First-principles data

rhombohedral BiInCs2I6 (R3, no. 146) by DFT-PBEsol -> average volume per atom 47.0 Å^3/atom